DFT results

When chalcopyrite LiInTe2 (I-42d) is calculated with r²SCAN+rVV10 with the gap of HSE06, with independent particles, the largest principal refractive index in the long-wavelength limit is 2.57 and the single-oscillator energy E0 is 4.6 eV.

We ran r²SCAN with the gap of HSE06, with independent particles on Hf₃Zr₄GeO₁₆ (P4̄, No. 81) and found that its largest principal refractive index in the long-wavelength limit is 2.13 and its single-oscillator energy E0 is 10.3 eV.

When BiBO (Pca2₁, No. 29) is calculated with r²SCAN with the gap of HSE06, with independent particles, the largest principal refractive index in the long-wavelength limit is 2.01 and the single-oscillator energy E0 is 9.8 eV.

We ran r²SCAN with the gap of HSE06, with independent particles on AlSn₂Ge₂TaO₁₂ (Cmm2, No. 35) and found that its largest principal refractive index in the long-wavelength limit is 2.03 and its single-oscillator energy E0 is 10.0 eV.

We ran r²SCAN with the gap of HSE06, with independent particles on orthorhombic strontium stannate (Pnma, No. 62) and found that its largest principal refractive index in the long-wavelength limit is 1.93 and its single-oscillator energy E0 is 9.5 eV.

We ran r²SCAN with the gap of HSE06, with independent particles on aluminum orthoborate (C2/c, No. 15) and found that its largest principal refractive index in the long-wavelength limit is 1.72 and its single-oscillator energy E0 is 16.2 eV.

We ran r²SCAN with the gap of HSE06, with independent particles on In3AlS6 (R3) and found that its largest principal refractive index in the long-wavelength limit is 2.71 and its single-oscillator energy E0 is 5.3 eV.

We ran r²SCAN+rVV10 with the gap of HSE06, with independent particles on Bi₂GeTeO₈ (P1̄, No. 2) and found that its largest principal refractive index in the long-wavelength limit is 2.24 and its single-oscillator energy E0 is 8.4 eV.